DFT results

r²SCAN run on FeWF6 in Fm-3m finished: atomic volume = 15.7 Å3/atom
MACE-MPA-0 (machine-learned potential) run on Cs₃PS₃ in R3m, no. 160 finished: atomic volume = 35.9 Å3/atom
r2SCAN-L run on Al3PAs2 in P3m1 finished: atomic volume = 21.9 Å3/atom
rMS-RPBEl run on SiGe₇ in P-4m2, no. 115 finished: E_f = 0.01 eV per atom
LDA run on ScCuSi in P6₃/mmc, no. 194 finished: E_f = -0.68 eV per atom
r²SCAN run on Y6Cu2AlIn3 in I4mm finished: E_f = -0.47 eV per atom
LDA run on ZnAsSe in P-3m1, no. 164 finished: atomic volume = 24.7 Å3/atom
r2SCAN+D3(BJ)-ATM+SOC run on KCdYF₆ in P312, no. 149 finished: computed lowest direct bandgap = 5.904 eV
HSE06+D3(BJ) run on HfZrPtS6 in P3m1 finished: computed lowest direct bandgap = 1.839 eV, direction-averaged hole mass m_h (harmonic mean) = 0.724 mₑ, arithmetic mean of the Voigt and Reuss shear moduli = 37.78 GPa, isotropic Young's modulus in the Voigt–Reuss–Hill (VRH) scheme = 91.28 GPa, elastic stiffness coefficient c11 = 179.3 GPa, elastic stiffness coefficient c12 = 38.59 GPa
MS0 run on CoRh₂Pt in I-4m2, no. 119 finished: magnetic moment = 0.66 Bohr magnetons per atom
MACE-MPA-0 (machine-learned potential) run on Ni₂VPO₇ in Cm, no. 8 finished: frequency of the lowest Γ-point optical mode (negative values denote imaginary frequencies) = 115.2 cm⁻¹
r²SCAN run on Sc₄Au₃ in R-3m, no. 166 finished: N(E) within ~0.2 eV of E_F = 0.923 states/eV per atom
HSE06 run on Ta₄Cr₃ in P6/mmm, no. 191, uniaxially strained by +1.2% along [0001] finished: computed band gap E_g = 0.00 eV
TASK run on half-Heusler ScPtSb, biaxial ε_∥ = -1%, (110) plane finished: computed band gap E_g = 0.80 eV
HSE06 run on Pb₂Zn₃Se₃Te₂ in R3m, no. 160 (remark: without LO-TO splitting) finished: highest phonon wavenumber at q = 0 (without LO–TO splitting) = 200 cm⁻¹
r²SCAN run on Ti₂S₃ in C2/m, no. 12, in the Sc₂S₃ lattice finished: avg. NN distance r_NN = 2.466 Å, average nearest-neighbor distance at the 6-coordinate Ti site = 2.566 Å